At the r2SCAN+rVV10 level, Si(100)-(2×1), with one Br on each dimer atom, after replacing 1.7 Br per nm² by F (1.18 nm² cell) (remark: from a provisional projection) shows a mean ICOHP per F–Si bond, added F with 1 Si neighbours of -8.15 eV and an average covalent bond order ICOBI between F and Si for newly added F bonded to 1 Si of 0.67.